According to r2SCAN meta-GGA, a Zn atom (bonded to 3 O; to 4 O without the defect; 2.00 Å from the defect) at an O vacancy (charge 0; the missing O was bonded to 2 In, 1 Ga and 1 Zn; nearest metals Ga at 1.6 Å, In at 1.9 Å, Zn at 2.0 Å, In at 2.3 Å and In at 3.6 Å) in a-InGaZnO4 model prepared by cooling at 270 K/ps (remark: not checked against measurements; a learned potential made the glass; with the core hole its sign may differ) has a Zn 1s binding energy shift in the initial-state approximation, relative to the Zn mean in the pristine film of 0.82 eV and an initial-state Zn 1s core-level shift (CLS) from the same atom's binding energy in the pristine structure of 0.77 eV.